Simulation summary

According to r2SCAN meta-GGA, Li3TmSc2Se6 in #12 has a hole eff. mass (b direction) of 0.58 m_e, a hole effective mass along [100] of 0.58 m_e and an effective mass of holes along c* of 1.2 m_e.
At the r2SCAN meta-GGA level, Sc6O5N in C2/m shows a Sc–N nearest-neighbor distance of 2.17 Å and a Sc–O nearest-neighbor distance of 2.22 Å.
At the r²SCAN+rVV10 shifted to the HSE06 gap level, Cs4AuSF in #107 shows a static refractive index n(0) of 1.94, an optical permittivity ε_opt of 3.76, a real refractive index (589 nm) of 2.07, a static electronic birefringence of 0.022, a birefringence (λ = 589 nm) of 0.039 and an optical absorption edge at 1 μm⁻¹ (direct transitions only) of 2.55 eV.
According to r²SCAN+U shifted to the HSE06 gap, MgHgNiF6 in #163 has a refractive index at 589 nm (E ⊥ c) of 1.59 and an index of refraction along c at a wavelength of 589 nm of 1.58.
According to r2SCAN meta-GGA, MnFe2InC in #12 has a single-crystal elastic constant C46 of 8.1 GPa.
At the r2SCAN meta-GGA level, Ca2TiRh5B2 in P4/mbm shows a resistivity × MFP, worst axis of 24.2 ×10⁻¹⁶ Ω m².
At the r2SCAN meta-GGA level, Y2ScPdGa3Ge2 in #38 shows a number of electrons in occupied 4p states per Ge atom of 3.0 and a centre of gravity of the occupied Ge 4p states with respect to the Fermi energy of -3.24 eV.
According to r²SCAN+U+rVV10, TlNiCoCl6 in #149 has a conduction-band density-of-states effective mass of 6.1 m_e, a 300 K effective density of conduction-band states NC of 3.8e+20 cm^-3, a gap to the next-higher conduction band in the same spin channel of 0.02 eV, an energy offset to the CBM of the other spin channel of 0.00 eV, an effective mass of a hole (m*h) of 1.2 m_e and a mdh* of 1.1 m_e.